| compound | symmetry | case | method | remark | result |
|---|---|---|---|---|---|
| PdFePtNi | Pmmm | - | GGA-PBE | - | net magnetic moment μ 1.14 μB/atom |
| Zn2Ag3Zr3 | Pmm2, #25 | - | PET-OMat-S (machine-learned potential) | - | lowest optical phonon frequency at Γ (imaginary shown as negative) -51.67 cm^-1 |
| Al2Ga3P3Sb2 | R3m, #160 | - | PET-OMat-S (machine-learned potential) | - | VRH shear modulus G 33.75 GPa; VRH Young's modulus 85.16 GPa; elastic stiffness constant C11 106.0 GPa; elastic stiffness constant C12 34.04 GPa; elastic stiffness constant C13 32.96 GPa; elastic stiffness constant C33 124.9 GPa |
| manganese monoselenide (MnSe) | Cmc21, #36 | - | BLYP+U | - | highest spin moment of any atom 4.472 μ_B |
| W2Hf3C5 | I-4m2 | - | PET-MAD-S 1.6 (machine-learned potential) | - | average volume per atom 14.5 Å³/atom |
| YZnIn | Imma | - | RPBE | doubtful: it includes the strain energy of another functional's geometry | E_f -0.35 eV/atom |
| Mn6PtNi5 | P2/m | - | PET-OMat-S (machine-learned potential) | - | bulk modulus 173 GPa |
| In2PAs | P-4m2 | -0.8% biaxial strain in the (110) plane | PBE0 | - | calculated lowest direct band-gap energy E_dir 1.444 eV |
| MoReS4 | Cm | - | r2SCAN+rVV10 | - | near-Fermi-level density of states (DOS, window half-width ≈ 0.2 eV) 0.466 states/eV per atom |
| TaNbO5 | P1 | P1 order with 33% unlike pairs | GGA-PBE | doubtful: it includes the strain energy of another functional's geometry | configurational energy (Pm ordering taken as zero) 0.673 meV per atom |
| Ga4PAs2Sb | Pm | on the lattice of In4PAs2Sb | GGA-PBE | - | lowest optical phonon frequency at Γ (imaginary shown as negative) 59.50 cm^-1 |
| tetragonal lead(II) titanate | P4mm, #99 | biaxial ε∥ = +2.4%, (100) plane | revPBE | - | strain energy per atom 4.978 meV per atom; average in-plane stress (tensile positive) 2.208 GPa |
| Ge2Bi2Te5 | Cm, #8 | - | r²SCAN | - | calculated lowest direct band-gap energy E_dir 0.467 eV |
| BAlSb2 | P-4m2, #115 | - | GGA-PBEsol | - | lowest optical phonon frequency at Γ (imaginary shown as negative) 64.41 cm^-1 |
| CrMgBa2O6 | P4/mmm, #123 | - | GGA-PBEsol | - | mass per unit volume 5.880 g/cm^3; average distance from each atom to its closest neighbor 2.064 angstrom; unit-cell parameter a 3.949 angstrom; c-axis lattice parameter 8.094 angstrom; mean distance d_avg of the 6 nearest atoms from the Mg site 2.086 angstrom |
| SnSi5C6 | P3m1, #156 | -3% strain along [1-100], no Poisson relaxation | GFN1-xTB (tight binding) | - | CBM effective mass 0.71 m_0 |
| V2LuBa3O9 | P63/mmc, #194 | - | PBE+U | - | highest spin moment of any atom 0.480 μ_B |
| InFe3O6 | R3 | - | GGA-PBEsol | doubtful | CBM effective mass 3.82 m_0 |
| Co2TaTiSi2 | P21/m, #11 | - | GGA-PBEsol | - | average volume per atom 12.8 Å³/atom |
| Pt3Nb5Si8 | Pm, #6 | - | LAK | doubtful: it includes the strain energy of another functional's geometry | E_f -0.41 eV/atom |
| Sc2BiLuO6 | P4/mmm, #123 | - | MACE-MPA-0 (machine-learned potential) | - | average volume per atom 13.1 Å³/atom |
| Ga2TeSe | R3m, #160 | biaxial ε∥ = +1%, (0001) plane | PBE+D3(BJ) | without LO-TO splitting | ω_max(Γ) 283 cm^-1 |
| GeMo3C3Sn | P3m1, #156 | - | PET-OMat-S (machine-learned potential) | doubtful: it includes the strain energy of another functional's geometry | E_f 0.35 eV/atom |
| Mn7NaO7F | P3m1, #156 | - | GGA-PBE | not the ground state | E_f -1.46 eV/atom |